DFT results

Task: estimate the r²SCAN+D3(BJ)-ATM result for Sr$_3$CdIn$_6$O$_{12}$Te (R3m) (remark: doubtful: it includes the strain energy of another functional's geometry).
Answer: enthalpy of mixing ΔH$_{mix}$ from the I$\bar{4}$3m end members Sr$_4$In$_6$O$_{12}$Te and Cd$_4$In$_6$O$_{12}$Te -3.465 meV per atom

Task: estimate the r²SCAN result for Sr$_2$Cd$_2$In$_6$O$_{12}$Te (Fmm2) (remark: doubtful: the cell and its end members may not have kept one structure).
Answer: enthalpy of mixing ΔH$_{mix}$ from the I$\bar{4}$3m end members Sr$_4$In$_6$O$_{12}$Te and Cd$_4$In$_6$O$_{12}$Te 0.374 meV per atom